Simulation summary

When Ga3BP4 (space group Pmm2) is calculated with GGA-PBEsol (remark: doubtful), the εs is 12.6.
We ran GGA-PBEsol on BaSr2CaSb2O (space group I4mm) (remark: doubtful) and found that its εs is 20.5.
We ran GGA-PBEsol on Rb2TeSe2 (space group Cmc2_1) (remark: doubtful) and found that its εs is 20.3.
We ran GGA-PBEsol on Th2NAsO (space group P2/m) (remark: doubtful) and found that its εs is 26.3.
We ran GGA-PBEsol on ZnHfO3 (space group R-3) and found that its εs is 19.9.
When GaSiO3 (space group P-31m) is calculated with GGA-PBEsol, the εs is 8.1.
When Mg6SiCTe2 (space group Fm-3m) is calculated with LDA (remark: doubtful), the εs is 64.4.
When Mg2PdO4 (space group Cmmm) is calculated with GGA-PBEsol, the εs is 9.0.